We ran LAK on r2SCAN geometries on an H atom (of a hydroxyl; nearest O at 0.969 and 2.42 Å; its O has Ga at 2.11 Å (which has 5 O), Zn at 2.11 Å (6 O), In at 2.19 Å (5 O)) at interstitial H (charge +1; as a hydroxyl; nearest metals Ga at 2.6 Å, In at 2.6 Å, Zn at 2.6 Å, Zn at 2.9 Å and Ga at 3.2 Å) in amorphous form of InGaZnO4 (remark: such values missed their lab check, which had only other elements; a learned potential made the glass; includes a lasting rearrangement of the glass) and found that its NQCC C_Q for ²H is 0.290 MHz and its electric-field-gradient (EFG) asymmetry η is 0.04.